First-principles data

With HSE, we obtain for tetragonal V2Ag3LiK2O8 [P-4] a conduction-band effective mass of 0.84 mₑ.

Calculations on rhombohedral ordered Rb0.75K0.25InSbH [R3m] with r²SCAN yield a conduction-band effective mass of 0.09 mₑ.

With BEEF-vdW, we obtain for a freestanding sheet of orthorhombic InSbTe3 [Pnma] (4 layers thick) a conduction-band effective mass of 0.31 mₑ.

With r²SCAN, we obtain for monoclinic Cd2AgCu3Ge2S4Se4 [C2] a conduction-band effective mass of 0.09 mₑ.

Calculations on orthorhombic BiMg2KRbSb [Imm2] with mBEEF yield a conduction-band effective mass of 0.14 mₑ.

With GGA-PBEsol, we obtain for Be2Si2PSbAs2 [P1] (remark: doubtful: the gap is so narrow that the bands may be inverted) a conduction-band effective mass of 0.19 mₑ.

Calculations on CsSnF3 [Pnma] with GGA-PBEsol (remark: doubtful: this method may have relaxed the cell to another structure than the given one) yield a conduction-band effective mass of 1.08 mₑ.

Calculations on a freestanding sheet of monoclinic Zr3S2Se4 [C2/m] (3 layers thick) with GLLB-SC (remark: doubtful) yield a conduction-band effective mass of 0.47 mₑ.

Calculations on tetragonal NaCsPo [P4/nmm] with r²SCAN yield a conduction-band effective mass of 0.20 mₑ.

Calculations on monoclinic ordered Ba0.5Ca0.5Al2O4 [Pm] with LMBJ (remark: doubtful) yield a conduction-band effective mass of 1.91 mₑ.

Calculations on triclinic Bi4O7 [P-1] with TPSS yield a conduction-band effective mass of 1.23 mₑ.

With GGA-PBEsol, we obtain for monoclinic ZnN6 [C2] (remark: doubtful) a conduction-band effective mass of 1.35 mₑ.

Calculations on monoclinic ordered Sc0.4In0.4Ga0.2N [C2/m] with r²SCAN (remark: doubtful) yield a conduction-band effective mass of 0.20 mₑ.

Calculations on KTlCu2Cl4 [I222] with r²SCAN (remark: doubtful) yield a conduction-band effective mass of 4.50 mₑ.

Calculations on monoclinic TaLi2O3 [C2/m] with TASK yield a conduction-band effective mass of 1.90 mₑ.

With rVV10, we obtain for a freestanding sheet of 4H-CdBr2 (layer count 1) a conduction-band effective mass of 0.36 mₑ.

With HSE, we obtain for AuSnAs [C2] (remark: doubtful: the gap is so narrow that the bands may be inverted) a conduction-band effective mass of 0.28 mₑ.

Calculations on tetragonal GaCo2Nb2Sb [I-42d] with r²SCAN (remark: doubtful) yield a conduction-band effective mass of 0.29 mₑ.

With GGA-PBEsol, we obtain for trigonal RhAgRb2Cl6 [P-3m1] a conduction-band effective mass of 1.30 mₑ.

With HSE06+D3(BJ), we obtain for a freestanding sheet of monoclinic In2SSe2 [C2/m] (2 layers thick) a conduction-band effective mass of 0.18 mₑ.

Calculations on tetragonal MoSrO4 with rVV10+U yield a conduction-band effective mass of 2.67 mₑ.

With r²SCAN+D3(BJ), we obtain for a sheet of Sb2S2Te [R3m] (1 layer) a conduction-band effective mass of 0.20 mₑ.

Calculations on orthorhombic Pb3Sn2STe4 [Imm2] with r²SCAN (remark: doubtful) yield a conduction-band effective mass of 0.35 mₑ.

With MVS, we obtain for a freestanding sheet of monoclinic LiH2N [C2/c] (2 layers thick) a conduction-band effective mass of 0.61 mₑ.

With HISS, we obtain for a freestanding sheet of monoclinic WSSe [Pm] (4 layers thick) a conduction-band effective mass of 0.40 mₑ.

Calculations on monoclinic VLi6SbO8 [P2] with r²SCAN (remark: doubtful) yield a conduction-band effective mass of 2.92 mₑ.

Calculations on monoclinic PbLiCsSe2 [C2/m] with LDA yield a conduction-band effective mass of 0.42 mₑ.

Calculations on Ba2Zn4SiGe3O14 [Pm] with r²SCAN yield a conduction-band effective mass of 0.39 mₑ.

With r²SCAN+D4, we obtain for chalcopyrite CdSiAs2 a conduction-band effective mass of 0.08 mₑ.

Calculations on orthorhombic ordered Na0.5Li0.5HSe [Pnn2] with HSE yield a conduction-band effective mass of 0.39 mₑ.

With GGA-PBEsol, we obtain for monoclinic ZnSnCdO3 [P21/m] a conduction-band effective mass of 0.44 mₑ.

With LMBJ, we obtain for tetragonal In2AgNaTe4 [I-42m] a conduction-band effective mass of 0.17 mₑ.